Simulation summary

Calculations on YScO4 (Cm) with LC-ωPBE yield a strong optical absorption onset E_onset at 10 μm⁻¹ of 11.76 eV, a reflectance at 589 nm of 6.562 %, a RI at 589 nm of 1.689, an imaginary part of the refractive index at 589 nm of 0.000, a RI at 193 nm of 1.769 and an imaginary part of the refractive index at 193 nm of 0.000.